Calculated properties

Calculations on the reaction Rh(acac)3* → Rh(CH3C(O)CHC(CH2)O)(acac)2* + H* on Rh(111) precovered with 15.9 Si per nm² (1.57 nm² cell, acac: acetylacetonate) with rev-vdW-DF2 yield a breaking C-H bond distance at the TS of 1.63 Å, a magnitude of the TS imaginary frequency with the slab atoms held fixed of 955 cm^-1, a total net Bader charge of the adsorbed species in the TS geometry of -0.44 e and a ΔZPE‡ (forward) of -0.18 eV. With rev-vdW-DF2, we obtain for the reaction CH2* → CH* + H* on Ni-terminated δ-Ni2Si(100) (axes b < a < c) a breaking C-H bond distance at the TS of 1.88 Å, a magnitude of the TS imaginary frequency with the slab atoms held fixed of 459 cm^-1, a total net Bader charge of the adsorbed species in the TS geometry of -0.98 e and a ΔZPE‡ (forward) of -0.14 eV. Calculations on the reaction CH3C(CH2)C(CH3)CH2O* + O* → CH3C(CH2)C(CH3)CHO* + OH* on Ru(10-15) with rev-vdW-DF2 yield a breaking C-H bond distance at the TS of 1.35 Å, a d(H–O) at the transition state for the incipient bond of 1.24 Å, a magnitude of the TS imaginary frequency with the slab atoms held fixed of 1230 cm^-1, a total net Bader charge of the adsorbed species in the TS geometry of -1.21 e and a ΔZPE‡ (forward) of -0.15 eV. Calculations on the reaction Cu(hfac)* → Cu(CF3C(O)CC(CF3)O)* + H* on Cu(111) (hfac: hexafluoroacetylacetonate) with rev-vdW-DF2 yield a breaking C-H bond distance at the TS of 1.90 Å, a magnitude of the TS imaginary frequency with the slab atoms held fixed of 955 cm^-1, a total net Bader charge of the adsorbed species in the TS geometry of -0.67 e and a ΔZPE‡ (forward) of -0.26 eV. Calculations on the reaction Me-amd* → CH3NC(CH2)NCH3* + H* on Si-terminated CoSi2(111) (Me-amd: N,N'-dimethylacetamidinate) with rev-vdW-DF2 yield a breaking C-H bond distance at the TS of 1.53 Å, a magnitude of the TS imaginary frequency with the slab atoms held fixed of 1170 cm^-1, a total net Bader charge of the adsorbed species in the TS geometry of -1.15 e and a ΔZPE‡ (forward) of -0.21 eV. Calculations on the reaction MoCp2* → Mo(cyclo[CCHCHCHCH])(Cp)* + H* on Mo(111) with rev-vdW-DF2 yield a breaking C-H bond distance at the TS of 1.73 Å, a magnitude of the TS imaginary frequency with the slab atoms held fixed of 809 cm^-1, a total net Bader charge of the adsorbed species in the TS geometry of -1.42 e and a ΔZPE‡ (forward) of -0.15 eV. With rev-vdW-DF2, we obtain for the reaction CH4* → CH3* + H* on Al-terminated γ-TiAl(110) a breaking C-H bond distance at the TS of 1.51 Å, a magnitude of the TS imaginary frequency with the slab atoms held fixed of 1366 cm^-1, a total net Bader charge of the adsorbed species in the TS geometry of -0.71 e and a ΔZPE‡ (forward) of -0.15 eV. Calculations on the reaction CH3C(CH3)CH3* → CH3C(CH2)CH3* + H* on Ru/Si-terminated CsCl-type RuSi(110) with rev-vdW-DF2 yield a breaking C-H bond distance at the TS of 1.60 Å, a magnitude of the TS imaginary frequency with the slab atoms held fixed of 342 cm^-1, a total net Bader charge of the adsorbed species in the TS geometry of 0.09 e and a ΔZPE‡ (forward) of -0.22 eV. With rev-vdW-DF2, we obtain for the splitting of surface-bound CH2CHC into surface-bound CHCHC and one hydrogen adatom on the silicon/titanium-terminated (131) face of C54 TiSi2 (a-axis shortest, c-axis longest) (remark: the barrier may be too low, as DFT didn't follow the whole path) a breaking C-H bond distance at the TS of 1.45 Å, a magnitude of the TS imaginary frequency with the slab atoms held fixed of 662 cm^-1, a total net Bader charge of the adsorbed species in the TS geometry of -2.17 e and a ΔZPE‡ (forward) of -0.14 eV. Calculations on *CH4 → *CH3 + *H on t-MoSi2(112) (tetragonal phase, Si-terminated) with rev-vdW-DF2 yield a breaking C-H bond distance at the TS of 1.43 Å, a magnitude of the TS imaginary frequency with the slab atoms held fixed of 1259 cm^-1, a total net Bader charge of the adsorbed species in the TS geometry of -0.37 e and a ΔZPE‡ (forward) of -0.13 eV. Calculations on the reaction Ir(MeCp)(chd)* → Ir(cyclo[CH2CHCHCHCHCH])(MeCp)* + H* on Ir(111) precovered with 3.7 NH per nm² (1.61 nm² cell, chd: 1,3-cyclohexadiene) with rev-vdW-DF2 (remark: the barrier may be too high, as the path starts above the reactants' lowest state; the layer rearranges into a higher form than its reference, and a lower one may exist; the search may have missed a lower arrangement of the layer) yield a breaking C-H bond distance at the TS of 1.38 Å, a magnitude of the TS imaginary frequency with the slab atoms held fixed of 496 cm^-1, a total net Bader charge of the adsorbed species in the TS geometry of 0.08 e and a ΔZPE‡ (forward) of -0.23 eV. With rev-vdW-DF2, we obtain for dissociation of adsorbed CH2CHCCH into adsorbed CHCHCCH and an adsorbed H atom on Si-terminated IrSi(011) (axes b < a < c) a breaking C-H bond distance at the TS of 1.35 Å, a magnitude of the TS imaginary frequency with the slab atoms held fixed of 789 cm^-1, a total net Bader charge of the adsorbed species in the TS geometry of -1.46 e and a ΔZPE‡ (forward) of -0.15 eV. With rev-vdW-DF2, we obtain for H elimination from cyclo[CH2CH2CH2CHCHCH]* on Co(0001) to give chd* + H* (chd: 1,3-cyclohexadiene) a breaking C-H bond distance at the TS of 1.46 Å, a magnitude of the TS imaginary frequency with the slab atoms held fixed of 823 cm^-1, a total net Bader charge of the adsorbed species in the TS geometry of -0.52 e and a ΔZPE‡ (forward) of -0.16 eV. Calculations on the bond-breaking step that turns adsorbed CH3N(CH)CH3 into adsorbed CH3N(C)CH3 plus hydrogen adatom on Al/Co-terminated CoAl(110) with rev-vdW-DF2 (remark: the saddle is mainly another motion than the bond's breaking) yield a breaking C-H bond distance at the TS of 1.15 Å, a magnitude of the TS imaginary frequency with the slab atoms held fixed of 324 cm^-1, a total net Bader charge of the adsorbed species in the TS geometry of -0.73 e and a ΔZPE‡ (forward) of -0.05 eV. Calculations on the surface reaction CHCHC(CHC)CHC* + O* ⟶ CCHC(CHC)CHC* + OH* on the Ni(111) slab with rev-vdW-DF2 yield a breaking C-H bond distance at the TS of 1.44 Å, a d(H–O) at the transition state for the incipient bond of 1.25 Å, a magnitude of the TS imaginary frequency with the slab atoms held fixed of 1630 cm^-1, a total net Bader charge of the adsorbed species in the TS geometry of -1.96 e and a ΔZPE‡ (forward) of -0.15 eV. Calculations on the elementary step cyclo[C(CHCH3)CCHCHCH]* → cyclo[C(CCH3)CCHCHCH]* + H* on the Ni/Si-terminated NiSi(111) surface with rev-vdW-DF2 yield a breaking C-H bond distance at the TS of 1.94 Å, a magnitude of the TS imaginary frequency with the slab atoms held fixed of 325 cm^-1, a total net Bader charge of the adsorbed species in the TS geometry of -1.79 e and a ΔZPE‡ (forward) of -0.18 eV. With rev-vdW-DF2, we obtain for cleavage of hydrogen from surface-bound CHC, with C2 and H both staying adsorbed, on Mo5Si3(110) terminated by silicon (remark: the barrier may be far too high, as the path may not begin at the reactant's lowest pose) a breaking C-H bond distance at the TS of 1.64 Å, a magnitude of the TS imaginary frequency with the slab atoms held fixed of 939 cm^-1, a total net Bader charge of the adsorbed species in the TS geometry of -2.32 e and a ΔZPE‡ (forward) of -0.14 eV. Calculations on cleavage of hydrogen from surface-bound CH3C(CH2)N, with CH3C(CH)N and H both staying adsorbed, on Al3Ta(110) terminated by aluminum with rev-vdW-DF2 yield a breaking C-H bond distance at the TS of 1.64 Å, a magnitude of the TS imaginary frequency with the slab atoms held fixed of 1026 cm^-1, a total net Bader charge of the adsorbed species in the TS geometry of -2.59 e and a ΔZPE‡ (forward) of -0.20 eV. Calculations on the bond-breaking step that turns adsorbed C2H2 into adsorbed CHC plus hydrogen adatom on Al/Rh-terminated RhAl(110) with rev-vdW-DF2 yield a breaking C-H bond distance at the TS of 1.58 Å, a magnitude of the TS imaginary frequency with the slab atoms held fixed of 865 cm^-1, a total net Bader charge of the adsorbed species in the TS geometry of -0.70 e and a ΔZPE‡ (forward) of -0.19 eV. Calculations on the bond-breaking step that turns adsorbed CCCHCHCC into adsorbed CCCHCCC plus hydrogen adatom on Al/Ir-terminated IrAl(110) with rev-vdW-DF2 (remark: a much lower path may exist) yield a breaking C-H bond distance at the TS of 1.51 Å, a magnitude of the TS imaginary frequency with the slab atoms held fixed of 883 cm^-1, a total net Bader charge of the adsorbed species in the TS geometry of -1.99 e and a ΔZPE‡ (forward) of -0.19 eV. Calculations on the reaction C2H5* → CH3CH* + H* on Mo/N-terminated β-Mo2N(001) with rev-vdW-DF2 yield a breaking C-H bond distance at the TS of 1.69 Å, a magnitude of the TS imaginary frequency with the slab atoms held fixed of 762 cm^-1, a total net Bader charge of the adsorbed species in the TS geometry of -0.66 e and a ΔZPE‡ (forward) of -0.15 eV. With rev-vdW-DF2, we obtain for CH3C* → CH2C* + H* on Si-terminated TiSi(210) (b < c < a) a breaking C-H bond distance at the TS of 1.81 Å, a magnitude of the TS imaginary frequency with the slab atoms held fixed of 802 cm^-1, a total net Bader charge of the adsorbed species in the TS geometry of -1.59 e and a ΔZPE‡ (forward) of -0.14 eV. With rev-vdW-DF2, we obtain for cleavage of hydrogen from surface-bound CH3CH(CH2)CH3, with CH3C(CH2)CH3 and H both staying adsorbed, on RuAl(100) terminated by aluminum a breaking C-H bond distance at the TS of 2.07 Å, a magnitude of the TS imaginary frequency with the slab atoms held fixed of 193 cm^-1, a total net Bader charge of the adsorbed species in the TS geometry of -0.89 e and a ΔZPE‡ (forward) of -0.13 eV.